DFT results

We ran DFT (r2SCAN) on a (103)-oriented surface of tetragonal Ni₂NdGe₂ (space group I4/mmm, #139) and found that its adsorption energy of whole CH4 in r2SCAN is -0.19 eV.